DFT results

We ran r²SCAN on the point defect Cr_Cu (site 2 of 2) in kesterite Cu2GeTe4Zn (1 out of 8) and found that its unit cell dimension a is 6.066 angstrom, its c is 12.01 angstrom, its average distance from the dopant site to its 4 nearest neighbors is 2.704 angstrom and its relative change in volume per atom is 1.549 %.